Computed values

ordered Sn0.5Ge0.5 (space group P3m1) | r2SCAN | density of states within about 0.4 eV of the Fermi energy: 0.100 states/eV per atom
ordered WGe0.75Si1.25 (space group Amm2), substitutional aluminum impurity at the germanium site (AlGe) (site 2 of 3), 1 in 6 | PBEsol | density of states within about 0.4 eV of the Fermi energy: 0.209 states/eV per atom
NbWTe3S, 2D form | PBE (remark: doubtful) | density of states within about 0.4 eV of the Fermi energy: 0.541 states/eV per atom
ordered Ge0.5Si4.5C2 (space group Cm), neutral vacant carbon site (VC) (site 4 of 4), 42-atom cell | PBEsol | density of states within about 0.4 eV of the Fermi energy: 0.163 states/eV per atom
HfZrNbS6 (space group P3m1), neutral zirconium on the niobium site (ZrNb), 36-atom cell | r2SCAN+D3(BJ) | density of states within about 0.4 eV of the Fermi energy: 0.226 states/eV per atom
B32 LiCd, substitutional mercury impurity at the cadmium site (HgCd), 6.25% Hg | PBEsol | density of states within about 0.4 eV of the Fermi energy: 0.330 states/eV per atom
Co3Ni2Si10 (space group C2/m), substitutional aluminum impurity at the silicon site (AlSi) (next to 2 Co and 2 Ni), 3.33% Al | r2SCAN+rVV10 | density of states within about 0.4 eV of the Fermi energy: 0.220 states/eV per atom
TaOs2Al (space group Fm-3m) | PBEsol | density of states within about 0.4 eV of the Fermi energy: 0.070 states/eV per atom